Simulation summary

Crystal; Symmetry; System; Method; Remark; Result
amorphous Ga-Zn oxide (Ga:Zn = 2:1); -; O atom (bonded to 2 Ga and 1 Zn at 1.81 to 1.99 Å) (the lower in coupling of 2 such), defect-free, quenched sample 6; r²SCAN with semicore states; "such values missed their lab check; a learned potential made the glass; the sign means little, as η is near 1"; ¹⁷O quadrupolar coupling constant C_Q -2.51 MHz
interstitial O near the interface of amorphous SiO2 on monolayer MoS2; -; 0.1 Å into the monolayer MoS2 from interface 1, bonded to 1 S at charge 0, bonded to 1 S at charge -2; HSE06+D3(BJ); "one site in one model; one charge is only metastable; a charge may be bound only by the small cell; this method missed its lab check"; "vertical transition level εv(-1 → 0) above the monolayer MoS2 valence band maximum 1.80 eV; E_rel (q: -1 → 0, after the vertical transition) 0.42 eV; ΔQ = (Σ mi ΔR_i²)^½ between charge states 0 and -1 4.0 amu^½ Å"
wurtzite gallium nitride; P63mc; defect pair of an iron atom occupying a gallium lattice site and a missing gallium atom (Fe_Ga–v_Ga), spin state with total moment 2 μB for defect charge 0 and 3 μB for defect charge -1; DFT (r2SCAN); "the spin is unsure; may be a broken-symmetry spin state; such barriers missed their lab check, and real ones can be far lower"; "electron capture barrier from Marcus theory (initial charge state 0) 0.77 eV; height of the crossing point above the initial-state minimum in the configuration coordinate diagram, hole capture at q = -1 0.33 eV; hole capture barrier from Marcus theory (initial charge state -1) 0.27 eV"
pristine Ru(0001); -; O atom (bonded to C and Hf) of intact adsorbed Hf(OEt)4, surface concentration Γ = 0.63 nm⁻²; PBEsol ΔSCF on r²SCAN+rVV10 geometries; not checked against measurements; core-level O 1s binding-energy shift (relative to O bonded to C and Hf in gaseous Hf(OEt)4, a mean over 4 such atoms, after adding the adsorbate-free surface's work function) -0.34 eV
W; Im-3m; kink in the step along [001] on the (110) surface, unreconstructed, from the vicinal (14 7 -1) surface with kinks 11.0 Å apart and terraces 6.7 Å wide, for the W atom with 7 neighbours within 3.28 Å; DFT-PBEsol; -; "outward relaxation perpendicular to the vicinal surface relative to the bulk-terminated position -0.22 Å; average change from bulk in the lengths of bonds to neighboring atoms -3.8 %; εd − EF (occupied states only) -2.19 eV"
a-Hf2Si2O5N2; -; reaction Hf-O + H2 → Hf-H + H-O of one molecule with one Hf-O bond, at one 1.96 Å bond picked for a low transition state, with the attacked Hf bonded to 4 O and 2 N, and the leaving O to 1 Si and 1 Hf at an angle of 131° to the bond; transition-state theory on r²SCAN+rVV10; "not checked against measurements; a learned potential made the glass; may be several orders of magnitude too high; the search is unsure in glasses with a metal; the attacked bond doesn't fully break; no tunnelling or back reaction"; "common logarithm of the rate constant in s⁻¹ at T = 25 °C, given a molecule neighboring the bond 1.2; log10 per-bond rate (s⁻¹, equilibrated with 1 bar of gas, 25 °C) -11.0"
Ge(111), with one Br on each top Ge atom; -; "etch step (*Ge)2GeBr2 + Cl(g) → (*Ge)GeBr2Cl + *Ge• (Cl• breaking the Ge-Ge back bond; once the site has reacted with 1 Br2), 1.25 nm² cell"; RPBE//r²SCAN+rVV10; "not checked against measurements; an adsorbed atom starts beneath the surface; includes the strain of a crowded layer; its electronic state is in doubt; other bonds change too; without the halogen atom's spin-orbit coupling"; reaction energy from the separated reactants to the product -5.61 eV
c-silicon; -; defect pair of a substitutional gallium atom and a substitutional gallium atom (Ga_Si–Ga_Si), spin state with total moment 0 μB for defect charge 0 and 1 μB for defect charge -1; HISS; "from an extrapolated curve; such barriers missed their lab check, and real ones can be far lower"; classical thermal barrier for electron capture from the 1D configuration-coordinate model, starting charge state 0 0.06 eV
polar orthorhombic (Pca21) ZrO2 with La on 3.12% of the cation sites and H on 1.56% of the anion sites; -; fully relaxed, single Zr31LaO63H SQS; DFT (LDA); -; "average low-frequency dielectric constant at constant strain 24.7; ε11^S (static, a = long axis) 21.3; clamped static relative permittivity along b 26.7; static dielectric constant along the polar c axis at fixed strain 26.0"
bare TiN(111), ending in Ti; -; recoil ejection of Ti from the surface, single recoil event of 7.34 eV, outermost Ti knocked outward at 0° to the surface normal, 3 Ti-N bonds to the substrate, 0.93 nm² supercell at 0 K; r²SCAN molecular dynamics; -; "site-projected magnetic moment of the Ti (atomic spheres) at 9.78 fs 1.04 Bohr magnetons; site-projected magnetic moment of the Ti (atomic spheres) at 21.21 fs 1.74 Bohr magnetons; site-projected magnetic moment of the Ti (atomic spheres) at 34.05 fs 1.82 Bohr magnetons; site-projected magnetic moment of the Ti (atomic spheres) at 45.49 fs 1.94 Bohr magnetons; site-projected magnetic moment of the Ti (atomic spheres) at 60.27 fs 2.13 Bohr magnetons; site-projected magnetic moment of the Ti (atomic spheres) at 73.88 fs 2.25 Bohr magnetons"
rutile germanium dioxide; P42/mnm; iridium atom occupying a germanium lattice site (Ir_Ge), spin state with total moment 1 μB for defect charge 0 and 0 μB for defect charge -1; HISS; this method missed its lab check; "acceptor level (−/0) above Ev 3.30 eV; acceptor level (−/0) below Ec 1.74 eV"
polar orthorhombic hafnium oxide; Pca21; defect pair of a carbon atom occupying an oxygen lattice site and a fluorine atom occupying an oxygen lattice site (C_O–F_O), charge +2, spin 1/2, on the O site with 3 Hf at a mean 2.10 Å and the O site with 3 Hf at a mean 2.10 Å, about C1 symmetry, nucleus: Hf with 6 O at 2.09 to 2.30 Å and 1 C at 2.23 Å, 2.23 Å from the atom with the most spin; hybrid DFT (HSE06); "the electron may be partly the host's own; the isotropic part lacks core polarization"; "¹⁷⁷Hf isotropic hyperfine parameter a_iso 28.6 MHz; axial part (A∥ − A_iso)/2 of the ¹⁷⁷Hf hyperfine tensor 7.15 MHz"
hafnium solute at the Σ11[1-10](113) symmetrical tilt grain boundary in face-centered cubic iridium; -; areal solute density 1/0.86 nm⁻²; DFT (r2SCAN); only its sign was checked against measurements; "solute-induced change in the work of separation per solute atom in the Rice-Wang model, lowest-energy site on either fracture surface (negative = embrittling) -0.02 eV; areal change in separation energy caused by the solute, for the most favorable site on either fracture surface 0.00 J/m^2"
hydroxylated α-Al2O3(0001), with 15.3 bridging OH per nm²; -; band of the Mo-O stretch of O bonded to Al and Mo (one mode per cell) at the reacting site after the step O-MoF5* + H2O → O-MoF4(OH)* + HF (earlier: MoF6 binds at O-H and loses F as HF), 1.4 nm² cell; rev-vdW-DF2; "not checked against measurements; the product may have lower forms"; IR band intensity per simulation cell (electric field along the surface normal) 130 km/mol
Nb3 cluster on Rh(111); -; lowest-energy isomer identified, without surface reaction; DFT-PBEsol; the same calculation in r2SCAN+rVV10 missed its lab check; "energy gain per atom on clustering of isolated adatoms (positive if clustering is favorable) -0.23 eV; reaction energy for cluster(N) → cluster(N−1) + isolated adatom, all adsorbed -0.31 eV; energy per atom above the bulk-metal reference 0.27 eV"
α-cristobalite SiO2(101) with 4.9 single silanols per nm²; -; "surface O atom (bonded to H and Si, and to Zr of the adsorbate; level with the adsorbate-free surface's top heavy atom) beside reacted Zr(OiPr)4 (turned into C12H29O4Zr (with H from the slab, on O)), coverage 0.61 per nm²"; HSE06 ΔSCF on r²SCAN+rVV10 geometries; "its lab check passed, but had no case like this; other products may be lower"; "binding energy Eb of the oxygen 1s level with respect to the vacuum level of the surface without adsorbates (calibrated to one measured line) 538.89 eV; ΔBE(O 1s) vs. the substrate peak 0.93 eV"
tetragonal barium titanate; P4mm; copper atom occupying a titanium lattice site (Cu_Ti); DFT (r2SCAN); "the perfect host is probably unstable at 0 K; this charge state isn't settled"; "nearest-neighbor Cu-O distance (charge state +1) 1.91 Å; Cu displacement from the ideal lattice site, charge state +1 0.09 Å"
amorphous In-Ga-Zn-O (In:Ga:Zn = 2:1:3); -; "O atom (bonded to 4 Zn; 3.07 Å from the defect) at interstitial H (charge +1; as a hydroxyl; nearest metals Zn at 2.5 Å, Zn at 2.5 Å, Zn at 2.6 Å, In at 2.7 Å and In at 3.2 Å)"; HSE06 on r²SCAN geometries; "such values missed their lab check; a learned potential made the glass; includes a lasting rearrangement of the glass"; ¹⁷O quadrupolar coupling constant C_Q 2.15 MHz
elementary step SiH3Cl* → SiH3* + Cl* on the Si termination of Mo3Si(110) at 7.4 nm⁻² Br precoverage; -; slab area 1.35 × 10⁻¹⁴ cm² per cell; rev-vdW-DF2; "not checked against measurements; the layer rearranges into a higher form than its reference, and a lower one may exist; an adsorbed state may be short-lived"; reaction energy with each species adsorbed separately 1.13 eV
the gas-phase dissociative ionization e⁻ + Ru(vtms)(CO)4 → Ru(CO)4⁺ + SiMe3(vinyl) + 2 e⁻; -; vtms: vinyltrimethylsilane; r²SCAN-D4//ωB97X-D3(BJ); not checked against measurements; minimum energy thermochemically required for the reaction at 0 K 9.01 eV
SiCl2 adsorbed on Co/Si-terminated CoSi(100) precovered with 10.2 O per nm²; -; 1.17 nm² cell; rev-vdW-DF2; "this method missed its lab check on clean surfaces; the surface itself rearranges; the layer rearranges into a lower form than its reference; may include a further rebuilding of the surface"; change in E_ads with respect to the pristine surface (positive = less strongly bound) 0.11 eV
MoP (molybdenum phosphide); P-6m2; gold diffusing by the vacancy mechanism, replacing molybdenum, with a molybdenum-site vacancy as its partner; PBEsol on r²SCAN geometries; "not checked against measurements; a structure wasn't relaxed in its final electronic state; a saddle isn't fully relaxed; activation energies built on it missed their lab check"; "barrier to migration parallel to the (001) plane 4.06 eV; upper-bound activation energy for migration in three dimensions 5.72 eV; peak energy of the highest impurity–vacancy exchange step, measured from the most strongly bound impurity–vacancy pair 0.28 eV"
amorphous In-Ga-Zn-O (In:Ga:Zn = 1:3:2); -; O atom (neighbours Ga at 1.91 Å (which has 4 O), Zn at 1.97 Å (3 O), Zn at 2.15 Å (4 O), In at 2.16 Å (5 O)), pristine structure from quench run 8, 1 eV line broadening, absolute energy scale set by the measured peak of ZnO; r²SCAN with a full core hole; "not checked against measurements; a learned potential made the glass"; absorption cross-section at the only O K-edge peak 1.11 Mb
rutile cell of 12 TiO2 formula units in which 4 Mg and 8 Sb occupy Ti sites; -; zero-stress geometry in P42/mnm, lowest-energy atomic arrangement found, directions of the perfect rutile cell, taking a ≤ b; DFT (LDA); not checked against measurements; "cell parameter a 4.635 Å; lattice constant b 4.635 Å; c-axis lattice constant 3.082 Å; volume per formula unit 33.10 Å³"